Formula, Symmetry, Functional, Calculated spin-orbit-corrected G0W0 minimum direct gap [eV], Calculated offset of the smallest direct gap above the band gap in G0W0 with SOC [eV]
Sn2(BF4)F3, Pnma, G0W0 from r2SCAN (with r2SCAN's spin-orbit coupling added), 7.32, 0.00
GaAlAsP, R3m, G0W0 from r2SCAN (with r2SCAN's spin-orbit coupling added), 2.28, 0.00
Ca4Bi2O9, P-3c1, G0W0 from r2SCAN (with r2SCAN's spin-orbit coupling added), 3.69, 0.07
barium bismuth oxide (Ba4Bi2O), I4mm, G0W0 from r2SCAN (with r2SCAN's spin-orbit coupling added), 0.88, 0.00
CsI7, Cmcm, G0W0 from r2SCAN (with r2SCAN's spin-orbit coupling added), 1.97, 0.07
K3BiO4, P-1, G0W0 from r2SCAN (with r2SCAN's spin-orbit coupling added), 3.79, 0.03
Bi2Ti4O11, C2/m, G0W0 from r2SCAN (with r2SCAN's spin-orbit coupling added), 4.23, 0.43
MgZnSi2P4, I-4, G0W0 from r2SCAN (with r2SCAN's spin-orbit coupling added), 2.22, 0.00